Simulation summary

Hf3W3C5 in Cm, #8 by PET-OMat-S (machine-learned potential) => formation energy -0.51 eV per atom
ScAlSe3 in P3m1, #156, free-standing 2D crystal, layer number N = 1 by r²SCAN+D3(BJ) => formation energy -1.41 eV per atom